Simulation summary

Within DFT-PBEsol, a Ta$_3$Mo$_2$(010) slab (Fmmm) (9.2 Å thick film) is found to have a surface energy of 2.75 J/m2.